DFT results

compound  case  method  remark  reactive adsorption energy from the gas (negative if exothermic) [eV]
adsorbed F2 on a hydroxylated rutile SnO2(110) slab with 4.7 terminal OH and 4.7 bridging OH per square nanometre  coverage 0.78 per nm², reacted: split into OHF (with OH from the surface, unbound) and F (on Sn), 1 F-F bond opened  RPBE-D3//r2SCAN+rVV10  not checked against measurements; depends on the slab's thickness; other products may be lower  -1.76